DFT results

We ran PBEsol on r2SCAN+rVV10 geometries on Ruddlesden-Popper Sr5Hf4O13 (stress-free, space group Cmc21, the ideal Ruddlesden-Popper cell's axes a ≤ b) (remark: this method missed its lab check) and found that its ε$_∞$,aa is 4.32, its clamped-ion permittivity along the b axis is 4.32 and its cc component of the high-frequency dielectric tensor ε$_∞$ is 4.29.

We ran HSE06 ΔSCF on r2SCAN+rVV10 geometries on a C atom (in a molecule with no bond to the surface; bonded to 3 C and Hf; one of 2 alike) of intact adsorbed Hf(MeCp)2Me(OMe) on α-cristobalite SiO$_2$(101) slab terminated by 2.4 Me3SiO and 2.4 OH groups per nm² of surface (coverage 0.61 × 10¹⁴ cm⁻²) (remark: its lab check passed, but had no case like this; one of several forms of this termination) and found that its BE(C 1s) relative to E$_{vac}$ of the surface prior to adsorption (single-line experimental calibration) is 289.19 eV.

We ran RPBE on r2SCAN geometries on Ga migration by the vacancy mechanism in ScAl (space group Pm-3m) (starting from Ga on Sc's site and a vacancy of Sc, whose lowest pair has Ga moved to Al's site) (remark: not checked against measurements; the whole cell distorts, so it may depend on the cell's size; an upper bound; activation energies built on it missed their lab check) and found that its E$_m$ (3D) is 1.16 eV and its highest transition-state energy among the impurity hops, referenced to the ground-state impurity–vacancy complex is 0.95 eV.

When the reaction RhCl(PF3)2* → Rh(PF3)2* + Cl* on Rh(211) precovered with 5.6 Al per nm² (1.78 nm² cell) is calculated with r2SCAN+rVV10//rev-vdW-DF2 (remark: the same calculation in rev-vdW-DF2 missed its lab check on clean surfaces' barriers; the slab's lower magnetic state isn't used; the clean surface's value is doubtful), the E$_{TS}$(covered) − E$_{TS}$(clean), both relative to the gas phase is 0.49 eV.

When a surface O atom (bonded to Ga, and to Ta of the adsorbate; level with the adsorbate-free surface's top heavy atom) beside reacted TaCl5 (split into Cl4Ta (on Ga and O) and Cl (on Ga)) on clean β-Ga$_2$O$_3$(010) surface (coverage 0.73 × 10¹⁴ cm⁻²) is calculated with PBEsol ΔSCF on r2SCAN+rVV10 geometries (remark: its lab check passed, but had no case like this; the surface is metastable, as it has a lower form; other products may be lower), the BE(O 1s) relative to E$_{vac}$ of the surface prior to adsorption (single-line experimental calibration) is 536.60 eV and the XPS chemical shift of O 1s from the substrate component is 0.18 eV.

We ran r2SCAN+rVV10 with HSE06 band edges on a tin dopant on a tellurium site in Bi$_3$SbTe$_6$ (space group R$\bar{3}$m) (chemically ordered alloy, 6c position with a first shell of 3 Bi at a mean radius of 3.07 Å) (remark: a further charge may be stable; this method missed its lab check) and found that its lower end of the stable charge-state range is -2 e.

We ran HSE06 on r2SCAN+rVV10 geometries on tetragonal (P42/nmc) HfO$_2$ with uncompensated O vacancies on 1.56% of the O sites (coherent with the polar phase's (001) plane at 0% biaxial strain, in its own energetically preferred orientation, Hf$_{32}$O$_{63}$ simulation cell) (remark: not checked against measurements) and found that its ΔE$_{HOMO}$ relative to the polar Pca2_1 film, aligned at the anions is 0.13 eV and its E$_{CBM}$ − E$_{CBM}$(polar Pca21 film), aligned at the anions is 0.03 eV.

When the band of the Si-H stretch of SiH3 bonded to O (the 2nd highest in wavenumber of 3 such; one mode per cell) at the reacting site before the step O-H* + O-SiH3* → (O)2SiH2* + H2 (earlier: SiH3(NiPr2) binds at O-H and loses NiPr2 as HNiPr2) on a-InGaZnO$_4$ with 6.9 surface OH sites per nm² (A$_{cell}$ = 1.2 nm²) is calculated with rev-vdW-DF2 (remark: such values missed their lab check in r2SCAN+rVV10; one small patch, and a learned potential made the glass), the harmonic vibrational frequency is 2105 cm^-1.

When an O atom (bonded to 1 In, 1 Ga and 1 Zn; 2.68 Å from the defect) at interstitial H (charge +1; as a hydroxyl; nearest metals Zn at 2.3 Å, Ga at 2.5 Å, Ga at 2.6 Å, In at 2.6 Å and In at 2.9 Å) in amorphous In-Ga-Zn oxide (In:Ga:Zn = 2:1:3) is calculated with LAK on r2SCAN geometries (remark: such values missed their lab check; a learned potential made the glass), the oxygen-17 quadrupolar coupling C_Q is 3.80 MHz.

We ran r²SCAN on As on Si's site near the interface of pseudomorphic Si0.75Ge0.25 on Si(001) (d = 2.0 Å into Si from interface 1, 4 bonded Si neighbours) (remark: one site in one model; shallow levels aren't counted) and found that its stable charge state across the Si$_{0.75}$Ge$_{0.25}$ band gap is 1 e.

We ran HSE06 on r2SCAN geometries on a Zn atom (neighbours O at 1.90, 1.95, 2.00 and 2.02 Å; nearest metal Zn at 3.06 Å; 2.7 Å from the defect) at an O vacancy (charge +2; the missing O was bonded to 1 In, 1 Ga and 1 Zn; nearest metals Zn at 2.7 Å, Zn at 2.7 Å, Ga at 2.8 Å, In at 3.1 Å and Ga at 3.6 Å) in In-Ga-Zn oxide (amorphous, 2:1:2 metal atomic ratio) (remark: such values missed their lab check; a learned potential made the glass; includes a lasting rearrangement of the glass; the sign means little, as η is near 1) and found that its zinc-67 quadrupolar coupling C_Q is 23.1 MHz and its asymmetry η$_Q$ of the quadrupole coupling tensor is 0.98.

We ran LAK on r2SCAN geometries on an H atom (neighbours Ga at 1.67 Å (which has 3 O), Ga at 1.69 Å (3 O); nearest O at 2.50 and 2.61 Å) at an O vacancy holding one H (charge +1; as H on metal; the missing O was bonded to 2 Ga; nearest metals Ga at 1.8 Å, Ga at 2.0 Å, Ga at 2.7 Å, In at 3.3 Å and In at 3.6 Å) in amorphous In-Ga oxide (In:Ga = 1:2) (remark: such values missed their lab check, which had only other elements; a learned potential made the glass) and found that its quadrupolar coupling C_Q(²H) is 0.091 MHz and its asymmetry η$_Q$ of the quadrupole coupling tensor is 0.23.

We ran rev-vdW-DF2 on the reaction CH3CH(CH3)OH* → CH3CH(CH2)OH* + H* on Ru(0001) precovered with 2.9 CH2CHCH2 per nm² (1.02 nm² cell) (remark: this method missed its lab check on clean surfaces' barriers) and found that its E$_{TS}$ − E$_{IS}$, with the adsorbed reactant as initial state is 0.82 eV.

We ran r2SCAN+rVV10 on the band of the Si-H stretch of SiH bonded to Ge and two Si (one mode per cell) at the reacting site after the step SiHCl3(g) → SiHCl2* + Cl* (at two bonded surface atoms (bare Ge and bare Ge)) on otherwise H-terminated Si(110) (A$_{cell}$ = 1.3 nm²) (remark: not checked against measurements; the product may have lower forms) and found that its IR intensity per cell from the dynamic dipole normal to the surface is 3.6 km/mol.

We ran RPBE//rev-vdW-DF2 on Mo(PF$_3$)$_6$/PF$_3$-covered tetragonal MoSi$_2$(112) (Si-terminated, 1.8 PF$_3$/nm²) (lateral cell area: 1.65 nm²) (remark: the same calculation in rev-vdW-DF2 missed its lab check on clean surfaces; the layer rearranges into a lower form than its reference) and found that its adsorption energy ΔE$_{ads}$ (exothermic negative) is 0.42 eV and its change in E$_{ads}$ with respect to the pristine surface (positive = less strongly bound) is 0.08 eV.

When an O atom (bonded to C, and to Zr of the surface; one of 2 alike) of intact adsorbed CO2 on surface-hydroxylated m-ZrO$_2$($\bar{1}$11) (4.5 OH_br/nm²) (coverage 0.75 × 10¹⁴ cm⁻²) is calculated with HSE06 ΔSCF on r2SCAN+rVV10 geometries (remark: not checked against measurements; a bond of the surface opens), the O 1s binding energy shift relative to O bonded to C in gas-phase CO$_2$ is -4.85 eV.

We ran r2SCAN + T-matrix and Boltzmann transport on Cu on Si's site in 3C-SiC (space group F-43m) (charge -1, 2 unpaired electrons, no free-carrier scattering) (remark: this method missed its lab check on dopants that give free carriers; the defect's scattering is probably a little low; leaves out scattering by the defect's spin or reorientation; may not be converged in the phonon mesh; rough, as it's largely extrapolated to long waves; rough, as its electronic state depends on the k-points; sensitive to a small gap between the defect's levels) and found that its lattice thermal conductivity κ$_L$ (300 K, 1e21 defects/cm³) is 38.5 W/(m·K).

We ran r2SCAN on HSE06 geometries on phosphorus on the gallium site in zinc-blende gallium phosphide (space group F$\bar{4}$3m) (charge +1, spin 1/2, about C3v symmetry, nucleus: Ga with 4 P at 2.36 Å, 5.87 Å from the atom with the most spin, mean of 3 alike) and found that its Voronoi spin population of the atom is 0.008 electrons.

When a selenium dopant on an oxygen site in monoclinic hafnium oxide (space group P2$_1$/c) (charge +1, spin 1/2, on the O site with 3 Hf at a mean 2.08 Å, about C1 symmetry, nucleus: O with 3 Hf at 2.05 to 2.25 Å, 2.44 Å from the atom with the most spin) is calculated with DD-PBE0 on HSE06 geometries (remark: this charge is never the stable one), the ¹⁷O A$_{iso}$ is -42.7 MHz, the electron–nuclear dipolar coupling constant T for ¹⁷O (A∥ = A$_{iso}$ + 2T) is -35.0 MHz, the electric quadrupole interaction constant eQV_zz/h of O-17 is -1.86 MHz and the Voronoi spin population of the atom is 0.209 electrons.

When CH$_2$CCHCCH* → CH$_2$CCH* + CHC* on Al-terminated NiAl(100) is calculated with harmonic transition-state theory on rev-vdW-DF2 (remark: this method missed its lab check on barriers), the log10 k$_{fwd}$ (s⁻¹) at 200 °C is -0.8, the log10 k$_{fwd}$ (s⁻¹) at 300 °C is 1.7, the log10 k$_{fwd}$ (s⁻¹) at 400 °C is 3.4, the base-10 logarithm of the per-site reverse rate constant in s⁻¹ at 300 °C and unit coverages is -0.6 and the log10 of the reactive sticking coefficient at 300 °C is 0.0.

When parallel two-layer GaSe with the top layer sliding from BccB to CaaC over an AbbA bottom layer (biaxial strain of +4%, stacking sequence read from the bottom up, capital letters denote anions) is calculated with LDA (remark: not checked against measurements), the cell parameter a (kept at the isolated-layer value, including the applied strain) is 3.855 Å, the Δ(V$_{vac}$,top − V$_{vac}$,bottom) is 36.5 mV, the 2D switchable OOP polarization (half the absolute change in dipole moment per area) is 0.162 pC/m, the E$_{barrier}$ for interlayer sliding is 20.15 meV per unit cell, the lateral sliding barrier divided by the in-plane cell area is 1.566 meV Å⁻² and the theoretical shear strength for interlayer slip is 361 MPa.

We ran one-shot HSE06 on r2SCAN+rVV10 orbitals and geometries on a free-standing (001) slab of antipolar orthorhombic (Pbca) ZrO$_2$ with 6 cation layers (bare surfaces, (hkl) referred to 10.1 × 5.3 × 5.1 Å, 1 Al-for-Zr substitution and 1 H interstitial per 53 Å² cell, dopants in the outermost cation layer) (remark: not checked against measurements; the k-mesh can miss a band edge) and found that its vacuum level on the side nearer the dopants minus the valence band edge energy is 7.70 eV, its ionization potential on the side away from the dopants is 7.69 eV, its electron affinity χ on the dopant side is 2.67 eV, its electron affinity E$_{ea}$ of the film face away from the dopants is 2.66 eV and its calculated bandgap energy (counting any surface states) is 5.03 eV.

We ran LAK on r2SCAN geometries on an In atom (bonded to 6 O at 2.13 to 2.25 Å) in a-In-Zn-O (cation ratio In:Zn = 5:1) (defect-free quenched configuration #5) (remark: such values missed their lab check, which had only other elements; a learned potential made the glass) and found that its indium-115 quadrupolar coupling C_Q is -97 MHz.

When the 8-formula-unit SrHfO$_3$ perovskite supercell with 1 Ce substituted for Hf (space group P$\bar{1}$, zero stress) is calculated with DD-PBE0 on r2SCAN+rVV10 geometries (remark: not checked against measurements), the calculated bandgap energy is 5.04 eV.